Simulation summary

Be2Sb2O5 (C2/c) / r2SCAN / formation enthalpy -1.88 eV atom⁻¹
InBi₂S₄ (R3̄m) / r2SCAN / formation enthalpy -0.41 eV atom⁻¹
scheelite-type TcRbO₄ (I4₁/a) / r2SCAN / formation enthalpy -1.85 eV atom⁻¹
Ag₂SeO₃ (P31m) / rev-vdW-DF2 / formation enthalpy -0.41 eV atom⁻¹ [measured: Ag2SeO3 (P21/c): formation enthalpy = -365.26 kJ/mol]
double perovskite TaYBa₂O₆ (Fm3̄m) / HSE06 / formation enthalpy -3.29 eV atom⁻¹
CuBaSi (P6₃/mmc) / r2SCAN / formation enthalpy -0.31 eV atom⁻¹
Ti₂LiNa₃O₆ (C2/c) / HSE06 / formation enthalpy -2.58 eV atom⁻¹
ScCuSeS (C2/m) / HSE06 / formation enthalpy -1.41 eV atom⁻¹
Tl₂SrSe₂O₈ (R3̄m) / r2SCAN / formation enthalpy -1.35 eV atom⁻¹
Sn₂Pb₃Ba (P3̄m1) / r2SCAN / formation enthalpy -0.31 eV atom⁻¹
CsNa(BF4)2 (R-3) / r2SCAN / formation enthalpy -3.21 eV atom⁻¹
LiSbS₂ (P2₁/m) / r2SCAN+rVV10 / formation enthalpy -0.78 eV atom⁻¹
hexagonal Al₄SiC₄ / r2SCAN / formation enthalpy -0.19 eV atom⁻¹
ZrPo₃Cl₆ (P2) / HSE06+D3 / formation enthalpy -1.18 eV atom⁻¹
AlIn₃Se₆ (Cm) / r2SCAN+rVV10 / formation enthalpy -0.75 eV atom⁻¹
RbAuTe (P63/mmc) / r2SCAN+rVV10 / formation enthalpy -0.74 eV atom⁻¹
K2Li2GeSe4 (C222) / r2SCAN / formation enthalpy -1.13 eV atom⁻¹
VLi₂O₂N (Cmc2₁) / r2SCAN+rVV10 / formation enthalpy -2.05 eV atom⁻¹
Zr5Sb4 (P63/mcm) / r2SCAN / formation enthalpy -0.78 eV atom⁻¹
AlErO₃ (P6₃/mmc) / r2SCAN / formation enthalpy -3.59 eV atom⁻¹
YLiO₂ (R3̄m) / r2SCAN / formation enthalpy -3.07 eV atom⁻¹
Chevrel Mo₆LiSe₈ / r2SCAN / formation enthalpy -0.69 eV atom⁻¹
ScS (P6₃/mmc) / r2SCAN+rVV10 / formation enthalpy -2.16 eV atom⁻¹ [measured: ScS (NaCl type, Fm-3m): formation enthalpy = -413 kJ/mol (298 K)]
Cu₃Ba₂KP₃ (P6̄m2) / r2SCAN+rVV10 / formation enthalpy -0.71 eV atom⁻¹